At the PBE level, the tetragonal AuPt(110) surface in P4/mmm, no. 123 (5.9 Å thick layer) (remark: doubtful: it includes the strain energy of another functional's geometry) shows a surface energy σ of 1.28 J/m2.
At the HSE06+D3(BJ) level, the Bi_{Se} defect (site 4 of 6) in triclinic Cd₃HgZnSe₅ in P1, no. 1 (substituted fraction x = 1/20) (remark: doubtful: the run may have ended in a false, metastable or unconverged electronic or spin state) shows a computed widest gap in the density of states around E_F of 0.409 eV, a computed HOMO-LUMO energy gap ΔE_HL of 0.000 eV, a total spin moment m_s of the cell of 0.000 μ_B and a largest on-site spin moment of 0.000 μ_B.
At the LDA level, the Bi_{Sn} defect in trigonal SnSiGe₂ in P3m1, no. 156 (substituted fraction x = 1/9) (remark: doubtful: it includes the strain energy of another functional's geometry) shows a substitution energy E_sub of 0.95 eV.
At the PBEsol level, the orthorhombic MgNb₂O₅(001) surface in Cmcm, no. 63 (9.8 Å thick layer) shows a surface energy σ of 0.66 J/m2.
In experiments on Si0.5Ge0.5 (alloy, amorphous), the optical gap is 1.43 eV (film, hydrogenated a-Si,Ge:H, about 50 at.% Ge, magnetron sputtered, Tauc plot). At the PBE level, triclinic SiGe in P1, no. 1 shows a computed VBM–CBM gap of 0.00 eV.
According to r²SCAN, monoclinic B₂₃SiAs₄ in Cm, no. 8 has a computed widest gap in the density of states around E_F of 2.248 eV and a computed HOMO-LUMO energy gap ΔE_HL of 0.000 eV.
According to SevenNet-0 (machine-learned potential), the (100) surface of tetragonal SrHfO3 in I4/mcm (8.6 Å film) has a surface energy σ of 1.17 J/m2.
At the PBEsol level, the B1 zirconium carbide(001) surface (11.8 Å thick layer) shows a density of states within about 0.2 eV of the Fermi energy of 0.170 states/eV per atom.
At the PBE level, the (001) surface of ZnS2 in Pa-3 (6.0 Å film) shows an ionization potential of 5.23 eV.
At the PBE level, the MoSi2-type Ti₂Zn(110) surface (10.6 Å thick layer) shows an average nearest-neighbor distance of 2.723 angstrom, a height difference between the highest and lowest nuclei in the film of 8.654 angstrom and a separation of the closest pair of atoms of 2.697 angstrom.
At the MACE-MPA-0 (machine-learned potential) level, the orthorhombic PdNiGe₂(010) surface in Pmn2₁, no. 31 (11.2 Å thick layer) shows a surface energy σ of 1.23 J/m2.
At the PW91 level, the monoclinic Au₃Ag(010) surface in C2/m, no. 12 (7.2 Å thick layer) shows a density of states within about 0.2 eV of the Fermi energy of 0.285 states/eV per atom.
Experiment gives MoTe2 (P63/mmc) an ionisation energy of 4.9 eV ((0001) face, photoemission). At the LDA level, a 2D slab of 2H-molybdenum ditelluride (2-layer-thick film) shows an ionization potential of 5.07 eV.
According to LDA, monoclinic WReS₂Te₂ in Pm, no. 6 has a density of states within about 0.2 eV of the Fermi energy of 0.439 states/eV per atom.
According to r²SCAN, a neutral O vacancy (next to 1 Mg and 1 Nb) in Ba3MgNb2O9 in P-3m1 (30-atom cell) (remark: doubtful: the moment doesn't fit the electron count, so bands are partly filled on this k-mesh) has a total spin moment m_s of the cell of 1.489 μ_B and a largest on-site spin moment of 0.464 μ_B.
At the PBE+D3(BJ) level, triclinic K₂BaSnO₄ in P1̄, no. 2 shows a volume per atom of 17.4 Å^3/atom.